First-principles data

La- and F-doped o-ZrO2 (Pca2₁), La on 12.5% of cation sites and F on 6.25% of anion sites, stress-free, single Zr28La4O60F4 special quasirandom structure, collective polarization reversal through the nonpolar tetragonal intermediate; PBEsol (remark: not checked against measurements); polarization switching barrier 43.0 meV per formula unit; ΔE between final and initial polarization states, E_final − E_initial, with dopants kept on their original sites 33.7 meV per formula unit; switched charge density along c divided by two (Ps) 42.2 μC/cm²
Ga- and F-doped o-ZrO2 (Pca2₁), Ga on 6.25% of cation sites and F on 3.12% of anion sites, stress-free, single Zr30Ga2O62F2 special quasirandom structure, collective polarization reversal through the nonpolar tetragonal intermediate; r2SCAN+rVV10 (remark: not checked against measurements); polarization switching barrier 36.7 meV per formula unit; ΔE between final and initial polarization states, E_final − E_initial, with dopants kept on their original sites 24.8 meV per formula unit; switched charge density along c divided by two (Ps) 44.9 μC/cm²
Pca2₁ ZrO2 with 12.5% Sb on cation sites, compensated by vacancies on 3.12% of O sites, zero stress, single Zr28Sb4O62 SQS cell, homogeneous polarization switching with polar and spacer layers interchanged; r2SCAN+rVV10 (remark: not checked against measurements); polarization switching barrier 39.7 meV per formula unit; ΔE between final and initial polarization states, E_final − E_initial, with dopants kept on their original sites 33.8 meV per formula unit; switched charge density along c divided by two (Ps) 38.9 μC/cm²
polar orthorhombic (Pca21) Hf0.5Zr0.5O2 with Ti on 6.25% of the cation sites, (001) film at -3% biaxial strain, one quasi-random Hf15Zr15Ti2O64 cell, uniform polarization reversal with oxygen crossing the cation planes, through Pbcm; r²SCAN (remark: not checked against measurements); polarization switching barrier 106.3 meV per formula unit; ΔE between final and initial polarization states, E_final − E_initial, with dopants kept on their original sites 0.6 meV per formula unit; switched charge density along c divided by two (Ps) 65.2 μC/cm²
polar orthorhombic (Pca21) ZrO2, (111) film at -2% biaxial strain, uniform polarization reversal with oxygen crossing the cation planes, through Pbcm; HSE06 on r2SCAN+rVV10 geometries (remark: not checked against measurements); polarization switching barrier 147.1 meV per formula unit
wurtzite AlN with Zr on 18.8% of the cation sites and compensating vacancies on 6.25% of the cation sites, stress-free, one quasi-random Al36Zr9N48 cell, uniform polarization reversal through the layered hexagonal structure; LDA (remark: not checked against measurements); polarization switching barrier 76.1 meV per formula unit; ΔE between final and initial polarization states, E_final − E_initial, with dopants kept on their original sites 7.2 meV per formula unit; switched charge density along c divided by two (Ps) 108.3 μC/cm²
polar orthorhombic (Pca21) HfO2, (011) layer, -2% biaxial strain, lowest polarization-inversion path found with no constraint on the path, 32 formula units; HSE06 on r2SCAN+rVV10 geometries (remark: not checked against measurements; the path passes a structure below both polar states); polarization switching barrier 25.2 meV per formula unit
wurtzite AlN with Ca on 8.33% of the cation sites and Si on 8.33% of the cation sites, (0001) film at +2% biaxial strain, one quasi-random Al40Ca4Si4N48 cell, lowest unconstrained path found for polarization reversal in 48 formula units; LDA (remark: not checked against measurements); polarization switching barrier 71.9 meV per formula unit
w-AlN:Ga with Ga at 83.3% of cation sites, zero stress, one Ga40Al8N48 SQS supercell, coherent switching path through the planar layered-hexagonal structure; PBEsol (remark: not checked against measurements); polarization switching barrier 437.6 meV per formula unit; ΔE between final and initial polarization states, E_final − E_initial, with dopants kept on their original sites 0.0 meV per formula unit
Pca2₁ Hf0.5Zr0.5O2 with 6.25% Gd on cation sites, compensated by vacancies on 1.56% of O sites, (001)-oriented film at 0% epitaxial strain, biaxial, one Hf15Zr15Gd2O63 special quasirandom structure, uniform switching in which polar layers become spacers and vice versa; LDA (remark: not checked against measurements); polarization switching barrier 45.7 meV per formula unit; ΔE between final and initial polarization states, E_final − E_initial, with dopants kept on their original sites 20.3 meV per formula unit; switched charge density along c divided by two (Ps) 50.9 μC/cm²
w-Al0.83Sc0.17N:La with La at 16.7% of cation sites, zero stress, one Al32Sc8La8N48 SQS supercell, coherent switching path through the planar layered-hexagonal structure; LDA (remark: not checked against measurements); polarization switching barrier 174.0 meV per formula unit; ΔE between final and initial polarization states, E_final − E_initial, with dopants kept on their original sites -21.1 meV per formula unit; switched charge density along c divided by two (Ps) 108.7 μC/cm²
polar orthorhombic (Pca21) ZrO2 with La on 12.5% of the cation sites and compensating vacancies on 3.12% of the O sites, with the dopants filling adjacent cation planes in turn, normal to the polar phase's b axis, stress-free, Zr28La4O62 cell, uniform polarization reversal with oxygen crossing the cation planes, through Pbcm; PBEsol (remark: not checked against measurements; includes an atom's hop to another site); polarization switching barrier 117.9 meV per formula unit; ΔE between final and initial polarization states, E_final − E_initial, with dopants kept on their original sites 16.4 meV per formula unit; switched charge density along c divided by two (Ps) 67.7 μC/cm²